compound; space group; case; theory; remark; calculated electronic band gap [eV]; measured
NbMo₆; R3̄; -; r²SCAN+SOC; -; 0.00; -
ordered HfSb₀.₅As₀.₂₅P₀.₂₅; -; (11-20) film, about 8 Å thick, with boron in place of the outermost phosphorus; DFT-PBEsol; -; 0.00; -
ordered PbSe₀.₇₅Te₀.₂₅; Imm2; (100) surface, film 6.2 angstroms in thickness; DFT-HSE06; -; 1.47; -
LiCo6Ge6; P6/mmm; (10-11) surface, 3.7 Å film; DFT-HSE06; -; 0.00; -
RbKNaSb; F4̄3m; (110) surface, film 5.8 angstroms in thickness; DFT-HSE06; -; 0.52; -
VRu2Zn; Fm-3m; -; DFT-HSE06; -; 0.00; -
CrP₂; -; (100) film, around 7 Å in thickness; DFT (LDA); -; 0.00; -
ordered In₀.₂₅Al₀.₇₅P₀.₅As₀.₅; Cm; (010) surface, film 6.0 angstroms in thickness; DFT-r2SCAN; -; 0.78; -
SrCa₂MgAu₄; R3̄m; (101̄0) surface, film 5.7 angstroms in thickness; DFT-HSE06; -; 0.00; -
ScAu₂Si; Cmcm; (110) surface, film 11.1 angstroms in thickness; HISS; -; 0.00; -
NbMnRuIr; F-43m; (110) surface, 6.5 Å film; DFT-HSE06; -; 0.00; -
NiGe; P4/nmm; (001) surface, film 19.2 angstroms in thickness; HSEsol+SOC; -; 0.00; -
ordered In₀.₅Ga₀.₅F₃; R3̄; -; HISS; -; 8.27; -
AgGaSe2; C2/m; -; DFT-HSE06; -; 0.00; AgGaSe2 (I-42d): band gap 1.8 eV
Ir₃Co; I4/mmm; (100) surface, film 3.7 angstroms in thickness; DFT-HSE06; -; 0.00; -
stibnite (Sb₂S₃); -; sheet, 2L; HSE06@PBE; -; 1.95; bulk Sb2S3 (orthorhombic, Pnma): band gap 1.7 eV (300 K)
SrZn₂; -; (10-11) film, about 14 Å thick, with europium in place of the outermost strontium; HISS; -; 0.00; -
MnPt₃Sb₈; R3̄; -; DFT-r2SCAN; not the ground state; 0.00; -
La₄Pd₂Sn₅; C2/m; (110) surface, film 4.3 angstroms in thickness; DFT-r2SCAN; -; 0.00; -
RbHgTlCl₆; P312; (112̄0) surface, film 3.4 angstroms in thickness; DFT-HSE06; -; 4.13; -
Hf3Mn2Pd; P4/mmm; -; DFT-HSE06; -; 0.00; -
Ta₇Ir₆; R3̄m; (101̄1) surface, film 13.4 angstroms in thickness; HSE03; -; 0.00; -
SrAu₃; R3̄m; (112̄0) surface, film 7.0 angstroms in thickness; DFT-PBEsol; -; 0.00; -
YScPd; Pnma; (001) surface, film 16.6 angstroms in thickness; DFT-r2SCAN; -; 0.00; -